Calculated properties

monoclinic hafnium oxide, pair made of nitrogen in an interstitial position and nitrogen in an interstitial position (N_i–N_i), charge -1, spin 1/2, about Ci symmetry, nucleus: O with 3 Hf at 2.03 to 2.22 Å and 1 N at 2.18 Å, 2.18 Å from the atom with the most spin, mean of 2 alike | HSE | ¹⁷O isotropic hyperfine coupling constant: 1.89 MHz | axial component of the ¹⁷O hyperfine tensor, (A∥ − A_iso)/2: 0.17 MHz | e²qQ/h for ¹⁷O: 1.92 MHz | asymmetry parameter η: 0.65 | Voronoi atomic spin population ρ: -0.002 electrons | net p-electron spin within the atom's projector augmented-wave sphere: -0.005 electrons
α-quartz SiO2 (P3221), As on Si's site next to As on Si's site, charge +1, spin 1/2, about C1 symmetry, nucleus: O with 1 Si at 1.66 Å and 1 As at 1.68 Å, 4.41 Å from the atom with the most spin | r2SCAN on HSE06 geometries (remark: this charge is never the stable one; in a test radical the isotropic part was over 25% off the all-electron value) | ¹⁷O isotropic hyperfine coupling constant: -8.65 MHz | axial component of the ¹⁷O hyperfine tensor, (A∥ − A_iso)/2: -3.10 MHz